orthorhombic S6Si2Sn in Fdd2, no. 43 was studied in r²SCAN+rVV10, where its modulus of rigidity equals 14 GPa and its tensile modulus equals 34 GPa. trigonal ordered TaTe1.5S0.5 in P-3m1, no. 164 was studied in r²SCAN+rVV10, where its modulus of rigidity equals 23 GPa and its tensile modulus equals 58 GPa. orthorhombic Al2CuN4P in Pnma, no. 62 was studied in DFT (r2SCAN), where its K_0 equals 209 GPa. BaLaTiN3 in P21/c was studied in DFT (r2SCAN), where its calculated electronic band gap equals 2.28 eV. Within DFT (r2SCAN), hexagonal NbNi6Sc in P-6m2, no. 187 is found to have a K_0 of 198 GPa. hexagonal BCa3O3P in P63/mmc, no. 194 was studied in DFT (r2SCAN), where its mass density equals 2.66 g/cm3, its energy above the lowest-energy combination of other phases equals -13 meV/atom and its cohesive energy (E_coh) equals 5.65 eV atom⁻¹. tetragonal Cu4Pt10Ta in I4/m, no. 87 was studied in DFT (r2SCAN), where its E_f equals -0.31 eV atom⁻¹. Within DFT (r2SCAN), monoclinic calcium thorium phosphate (CaTh(PO4)2) in Pc, no. 7 is found to have a K_0 of 112 GPa. The (101) facet of orthorhombic BaRu2Si2 in Fddd, no. 70 was studied in DFT (r2SCAN), where its vacuum work function equals 3.63 eV. Within hybrid DFT (HSE06), MgCd2Se3 in Cmc21 is found to have a calculated electronic band gap of 2.29 eV. Within DFT (r2SCAN), BaGeSi3O9 in P-6c2 is found to have a net spin moment of 0.00 μ_B/atom. Within DFT (r2SCAN), orthorhombic Mg7Ni3O10 in Fdd2, no. 43 is found to have a mass density of 4.48 g/cm3, an energy above the lowest-energy combination of other phases of 81 meV/atom and a cohesive energy (E_coh) of 5.08 eV atom⁻¹. Within DFT (r2SCAN), the (101) facet of tetragonal Ba2Ca3Cs2H8S2 in I4/mmm, no. 139 is found to have a surface energy γ of 0.49 J/m2. La3SbHO2Cl in P4/nmm was studied in r²SCAN+rVV10, where its E_f equals -2.64 eV atom⁻¹. tetragonal Ge6Ho5Li4Ni4 in P4/mbm, no. 127 was studied in DFT (r2SCAN) (remark: 4f moments left out), where its net spin moment equals 0.00 μ_B/atom. Within DFT (r2SCAN), orthorhombic HfO4V in Cmmm, no. 65 is found to have a modulus of rigidity of 117 GPa and a tensile modulus of 303 GPa.